First-principles data

1. gas-phase reaction MoOF4 + cyclo[NHSiH2NHSiH2] → MoO(cyclo[NSiH2NHSiH2])F3 + HF, second reactant: a molecular model of a silazane ring of two Si; surface modeled: silicon nitride: ωB97M-V//ωB97X-D3(BJ) (ωB97X-V for some structures) (remark: not checked against measurements; the saddle lies below the separated products; a structure keeps a stray imaginary mode) activation enthalpy at 298 K (from separated reactants, singlet path) 15.3 kJ/mol
2. SiH3N(CH3)2 + SiH4 → CH3N(CH3)SiH2SiH3 + H2 (silylation, gas phase): PBE0-D3(BJ)//ωB97X-D3(BJ) (remark: not checked against measurements) activation enthalpy at 298 K (from separated reactants, singlet path) 197.6 kJ/mol
3. gas-phase reaction Al(CH3CH(CH2)CH3)2F → AlH(CH3CH(CH2)CH3)F + CH3C(CH2)CH3: PBE0-D3(BJ) (remark: the same calculation in ωB97M-V missed its lab check on main-group barriers; the saddle lies below the separated products) activation enthalpy at 298 K (one step) 109.6 kJ/mol, activation entropy at 298 K and 1 bar (one step) -14 J/(mol K)
4. WO2Cl2 + CH3OH → WO2(CH3O)Cl + HCl (gas-phase protonolysis): PW6B95-D3(BJ)//ωB97X-D3(BJ) (remark: the same calculation in ωB97M-V missed its lab check on activation energies) activation enthalpy at 298 K (from separated reactants, singlet path) 22.2 kJ/mol
5. the gas-phase addition WOF4 + H2O → W(OH)2F4: r2SCAN-D4//ωB97X-D3(BJ) (ωB97X-V for some structures) (remark: not checked against measurements) activation enthalpy at 298 K (from separated reactants, singlet path) 48.1 kJ/mol
6. gas-phase reaction SiMe3(OEt) + H2O → SiMe2(OH)(OEt) + CH4: r2SCAN-D4//PBE0-D3(BJ) (remark: not checked against measurements; the barrier from the reactants' complex may be much higher) activation enthalpy at 298 K (one step, from separated reactants) 167.1 kJ/mol
7. gas-phase reaction ZrF4 + H2O → ZrF3(OH) + HF: PBE0-D3(BJ) (remark: not checked against measurements; the saddle lies below the separated products; the barrier from the reactants' complex may be much higher) activation enthalpy at 298 K (one step, from separated reactants) 5.5 kJ/mol, activation entropy at 298 K and 1 bar (one step, from separated reactants) -130 J/(mol K)
8. gas-phase reaction Sr(OiPr)2 → SrH(OiPr) + Me2CO: ωB97M-V (remark: not checked against measurements; the saddle lies below the separated products) activation enthalpy at 298 K (one step) 117.9 kJ/mol, Gibbs energy of activation at 298 K and 1 bar (one step) 118 kJ/mol, Gibbs energy of activation at 500 K and 1 bar (one step) 118 kJ/mol, Gibbs energy of activation at 700 K and 1 bar (one step) 117 kJ/mol, activation entropy at 298 K and 1 bar (one step) 1 J/(mol K)
9. gas-phase reaction CoCl2 + H2 → CoHCl + HCl: ωB97M(2)//PBE0-D3(BJ) (remark: not checked against measurements; the saddle lies below the separated products; oxidative addition wasn't searched) activation enthalpy at 298 K (one step, from separated reactants) 135.5 kJ/mol
10. the gas-phase reaction La(iPrCp)3 + HF → La(iPrCp)2F + iPrCpH: r2SCAN-D4//PBE0-D3(BJ) (remark: not checked against measurements; the saddle lies below the separated products; the reactants first form a complex; the barrier from the reactants' complex may be much higher) activation enthalpy at 298 K (one step, from separated reactants) -40.1 kJ/mol
11. the gas-phase reaction SiI3OCH3 → SiIOCH3 + I2: rev-vdW-DF2//PBE0-D3(BJ) (remark: the same calculation in ωB97M-V missed its lab check on main-group barriers) activation enthalpy at 298 K (one step) 244.4 kJ/mol
12. gas-phase reaction Mo(MeCp)(CO)(NO) + Si(OH)(NH2)3 → MoH(OSi(NH2)3)(MeCp)(CO)(NO), second reactant: a molecular model of a silanol on nitride; surface modeled: silicon nitride: PBE0-D3(BJ)//ωB97X-D3(BJ) (remark: not checked against measurements) activation enthalpy at 298 K (from separated reactants, singlet path) -30.5 kJ/mol
13. gas-phase reaction WCp2H2 + NH3 → WCpH2(NH2) + CpH: r2SCAN-D4//PBE0-D3(BJ) (remark: not checked against measurements; the saddle lies below the separated products; the barrier from the reactants' complex may be much higher) activation enthalpy at 298 K (one step, from separated reactants) 155.0 kJ/mol
14. gas-phase reaction Hf(CH3O)(MeCp)2(CH3) + cyclo[CH2SiH2CH2SiH2] → Hf(CH2SiH2CH2SiH2CH3)(CH3O)(MeCp)2, second reactant: a molecular model of a carbosilane ring of two Si; surface modeled: a low-k organosilicate: PBE0-D3(BJ)//ωB97X-D3(BJ) (remark: not checked against measurements; another of the model's groups binds in the highest saddle, which may lie too low) activation enthalpy at 298 K (from separated reactants, singlet path) 166.0 kJ/mol
15. gas-phase reaction POCl3 + H2O → POCl2(OH) + HCl: PBE0-D3(BJ) (remark: not checked against measurements; the barrier from the reactants' complex may be much higher) activation enthalpy at 298 K (one step, from separated reactants) 145.8 kJ/mol, activation entropy at 298 K and 1 bar (one step, from separated reactants) -145 J/(mol K)
16. the gas-phase reaction CoCp(CO)2 + Si(NH2)4 → Co(NHSi(NH2)3)(CO)2 + CpH, second reactant: a molecular model of an amino group; surface modeled: silicon nitride: ωB97M-V//ωB97X-D3(BJ) (remark: not checked against measurements; another of the model's groups binds in the highest saddle, which may lie too low) activation enthalpy at 298 K (from separated reactants, singlet path) 138.0 kJ/mol
17. gas-phase addition MoO2(acac)2 + H2 → Mo(acac)2(OH)2, acac: acetylacetonate: ωB97M-V//ωB97X-D3(BJ) (remark: not checked against measurements) activation enthalpy at 298 K (from separated reactants, singlet path) 184.0 kJ/mol
18. H + MoO2F2 → HF + MoO2F (abstraction, gas phase): ωB97M-V//ωB97X-D3(BJ) (remark: this method missed its lab check on activation energies) activation enthalpy at 298 K (from separated reactants, doublet path) 55.3 kJ/mol
19. gas-phase reaction Se(OiPr)2 + H2O → Se(OH)(OiPr) + iPrOH: r2SCAN-D4//PBE0-D3(BJ) (remark: not checked against measurements; the barrier from the reactants' complex may be much higher) activation enthalpy at 298 K (one step, from separated reactants) 99.1 kJ/mol
20. the gas-phase reaction BEtCl2 → BHCl2 + C2H4: CCSD(T)//PBE0-D3(BJ) (remark: the same calculation in ωB97M-V missed its lab check) activation enthalpy at 298 K (one step) 186.0 kJ/mol
21. the gas-phase reaction WO2Cl2 + H2O → WO2Cl(OH) + HCl: ωB97M-V//PBE0-D3(BJ) (remark: not checked against measurements; the barrier from the reactants' complex may be much higher) activation enthalpy at 298 K (one step, from separated reactants) 40.4 kJ/mol, Gibbs energy of activation at 298 K and 1 bar (one step, from separated reactants) 83 kJ/mol, Gibbs energy of activation at 500 K and 1 bar (one step, from separated reactants) 112 kJ/mol, Gibbs energy of activation at 700 K and 1 bar (one step, from separated reactants) 141 kJ/mol
22. gas-phase reaction SiCl3(NiPr2) → SiHCl3 + iPrN=CMe2: PBE0-D3(BJ) (remark: not checked against measurements) activation enthalpy at 298 K (one step) 262.2 kJ/mol, activation entropy at 298 K and 1 bar (one step) -5 J/(mol K)
23. gas-phase reaction ZrBr4 + H2S → ZrBr3(SH) + HBr: CCSD(T)//PBE0-D3(BJ) (remark: not checked against measurements; the barrier from the reactants' complex may be much higher) activation enthalpy at 298 K (one step, from separated reactants) 68.2 kJ/mol
24. gas-phase reaction Ir(EtCp)(cod) + NH3 → Ir(NH2)(cod) + EtCpH, cod: 1,5-cyclooctadiene: PBE0-D3(BJ)//ωB97M-V (remark: not checked against measurements; the saddle lies below the separated products; the barrier from the reactants' complex may be much higher) activation enthalpy at 298 K (one step, from separated reactants) 129.7 kJ/mol